Calculated properties

DFT (PBEsol) run on TaCu (space group P4/mmm) finished: optical reflectivity at a wavelength of 589 nm = 49.59 %, refractive index at a wavelength of 589 nm = 2.597, imaginary refractive index (589 nm) = 2.769, refractive index at a wavelength of 193 nm = 1.587, imaginary refractive index (193 nm) = 2.011
r2SCAN meta-GGA run on TiNi4Au (space group F-43m), at 10 GPa finished: optical reflectivity at a wavelength of 589 nm = 62.08 %, refractive index at a wavelength of 589 nm = 2.800, imaginary refractive index (589 nm) = 3.886, refractive index at a wavelength of 193 nm = 1.163, imaginary refractive index (193 nm) = 1.764
DFT (PBEsol) run on Ag2CdSnTe4 (space group I-42m), uniaxial [001] strain of -1% finished: optical reflectivity at a wavelength of 589 nm = 29.82 %, refractive index at a wavelength of 589 nm = 3.184, imaginary refractive index (589 nm) = 0.800, refractive index at a wavelength of 193 nm = 1.208, imaginary refractive index (193 nm) = 2.014
DFT (PBEsol) run on WPt3 (space group P6_3/mmc), constrained to the WRh3 lattice finished: optical reflectivity at a wavelength of 589 nm = 57.54 %, refractive index at a wavelength of 589 nm = 3.811, imaginary refractive index (589 nm) = 3.571, refractive index at a wavelength of 193 nm = 1.377, imaginary refractive index (193 nm) = 2.329
SCAN run on SrCaRu2O6 (space group P4/mmm) (remark: doubtful: the run may have ended in a false, metastable or unconverged electronic or spin state) finished: optical reflectivity at a wavelength of 589 nm = 9.507 %, refractive index at a wavelength of 589 nm = 1.870, imaginary refractive index (589 nm) = 0.170, refractive index at a wavelength of 193 nm = 1.912, imaginary refractive index (193 nm) = 1.489
WC run on TaRu (space group P4/mmm) finished: optical reflectivity at a wavelength of 589 nm = 52.57 %, refractive index at a wavelength of 589 nm = 4.329, imaginary refractive index (589 nm) = 2.847, refractive index at a wavelength of 193 nm = 1.231, imaginary refractive index (193 nm) = 3.147
r2SCAN meta-GGA run on Hf3NbAl12 (space group Im-3m), on the lattice of Ti3NbAl12 finished: optical reflectivity at a wavelength of 589 nm = 50.81 %, refractive index at a wavelength of 589 nm = 2.281, imaginary refractive index (589 nm) = 2.790, refractive index at a wavelength of 193 nm = 1.484, imaginary refractive index (193 nm) = 2.863
DFT (PBEsol) run on TaP (space group Cmcm) finished: optical reflectivity at a wavelength of 589 nm = 53.77 %, refractive index at a wavelength of 589 nm = 3.531, refractive index at a wavelength of 193 nm = 2.354, imaginary refractive index (193 nm) = 2.596
DFT (PBEsol) run on Pd4CuAgSn2 (space group P4/nmm) (remark: doubtful: two programs disagree under PBEsol) finished: optical reflectivity at a wavelength of 589 nm = 54.28 %, refractive index at a wavelength of 589 nm = 1.363
DFT (PBEsol) run on CaMgCu2As2 (space group P-3m1), constrained to the CaMgCu2P2 lattice finished: optical reflectivity at a wavelength of 589 nm = 49.32 %, refractive index at a wavelength of 589 nm = 4.536, imaginary refractive index (589 nm) = 2.270, refractive index at a wavelength of 193 nm = 1.433, imaginary refractive index (193 nm) = 1.969
DFT (PBEsol) run on SbNiF6 (space group R-3), external pressure of 6 GPa (remark: doubtful: two programs disagree under PBEsol) finished: optical reflectivity at a wavelength of 589 nm = 28.70 %, refractive index at a wavelength of 193 nm = 1.454
DFT (PBEsol) run on Bi2Ir2O7 (space group Fd-3m) finished: optical reflectivity at a wavelength of 589 nm = 16.03 %, refractive index at a wavelength of 589 nm = 2.251, imaginary refractive index (589 nm) = 0.394, refractive index at a wavelength of 193 nm = 1.700, imaginary refractive index (193 nm) = 1.637
r2SCAN+rVV10 run on 2H-WTe2 (space group P6_3/mmc), uniaxial ε_[11-20] = +1.5%, ε⊥ = 0 finished: optical reflectivity at a wavelength of 589 nm = 42.87 %, refractive index at a wavelength of 589 nm = 4.475, imaginary refractive index (589 nm) = 1.163, refractive index at a wavelength of 193 nm = 1.410, imaginary refractive index (193 nm) = 2.069
TASK run on Ti6Al2O (space group P-3m1), external pressure of 3 GPa finished: optical reflectivity at a wavelength of 589 nm = 53.38 %, refractive index at a wavelength of 589 nm = 3.290, imaginary refractive index (589 nm) = 3.135, refractive index at a wavelength of 193 nm = 1.458, imaginary refractive index (193 nm) = 1.881
r2SCAN meta-GGA run on Cu2O (space group Imma) finished: optical reflectivity at a wavelength of 589 nm = 29.09 %, refractive index at a wavelength of 589 nm = 3.186, imaginary refractive index (589 nm) = 0.671, refractive index at a wavelength of 193 nm = 1.381, imaginary refractive index (193 nm) = 1.068; vs observed: Cu2O (cuprite, Pn-3m): refractive index = 2.85 (mean visible light, rounded)
DFT-LDA run on Ti3RuRh2 (space group P4/mmm) finished: optical reflectivity at a wavelength of 589 nm = 50.44 %, refractive index at a wavelength of 589 nm = 4.098, imaginary refractive index (589 nm) = 2.662, refractive index at a wavelength of 193 nm = 0.879, imaginary refractive index (193 nm) = 2.646
DFT (PBEsol) run on Ru2BiO6 (space group P-31m), +1% equibiaxial strain in (0001) finished: optical reflectivity at a wavelength of 589 nm = 21.17 %, refractive index at a wavelength of 589 nm = 2.532, imaginary refractive index (589 nm) = 0.612, refractive index at a wavelength of 193 nm = 1.913, imaginary refractive index (193 nm) = 1.563
DFT (PBEsol) run on ordered In0.375Ga0.625As0.875Sb0.125 (space group Pm), constrained to the In3Ga5P7Sb lattice finished: optical reflectivity at a wavelength of 589 nm = 40.21 %, refractive index at a wavelength of 589 nm = 4.260, refractive index at a wavelength of 193 nm = 1.122, imaginary refractive index (193 nm) = 2.595
r2SCAN meta-GGA run on Ca2TiBiO6 (space group R3) finished: optical reflectivity at a wavelength of 589 nm = 29.63 %, refractive index at a wavelength of 589 nm = 2.865, imaginary refractive index (589 nm) = 1.161, refractive index at a wavelength of 193 nm = 2.012, imaginary refractive index (193 nm) = 1.186
DFT (PBEsol) run on Cu6Sn2BiSb (space group P-6m2) finished: optical reflectivity at a wavelength of 589 nm = 73.39 %, refractive index at a wavelength of 589 nm = 2.036, refractive index at a wavelength of 193 nm = 0.862, imaginary refractive index (193 nm) = 2.080
OFR2 run on Ta2WS2Se4 (space group P3m1) finished: optical reflectivity at a wavelength of 589 nm = 31.21 %, refractive index at a wavelength of 589 nm = 3.471, imaginary refractive index (589 nm) = 0.442, refractive index at a wavelength of 193 nm = 2.027, imaginary refractive index (193 nm) = 2.193
DFT (PBEsol) run on PtCo3Al4 (space group P4/mmm), uniaxial [110] strain of -0.75% finished: optical reflectivity at a wavelength of 589 nm = 48.02 %, refractive index at a wavelength of 589 nm = 2.569, imaginary refractive index (589 nm) = 2.652, refractive index at a wavelength of 193 nm = 2.163, imaginary refractive index (193 nm) = 2.330
DFT (PBEsol) run on La2CoNiCu2Si4 (space group P4mm), -1.5% equibiaxial strain in (110) finished: optical reflectivity at a wavelength of 589 nm = 48.12 %, refractive index at a wavelength of 589 nm = 2.552, imaginary refractive index (589 nm) = 2.657, refractive index at a wavelength of 193 nm = 1.843, imaginary refractive index (193 nm) = 2.171
r2SCAN meta-GGA run on Re3Fe3Ga2 (space group Pmmm) (remark: doubtful) finished: optical reflectivity at a wavelength of 589 nm = 58.47 %, refractive index at a wavelength of 589 nm = 3.693, imaginary refractive index (589 nm) = 3.680, refractive index at a wavelength of 193 nm = 1.742, imaginary refractive index (193 nm) = 2.217